First-principles data

According to RPBE at r2SCAN's lattice, a defect pair of the hydrogen interstitial and an oxygen self-interstitial in ferroelectric orthorhombic HfO2 (q = -3, point group C1) has a d_min(H–Hf) at the defect (96-atom host supercell, 1 k-point) of 1.919 angstrom and an average O–Hf bond length (3 bonds of the defect O, 96-site supercell, single k-point) of 2.073 angstrom.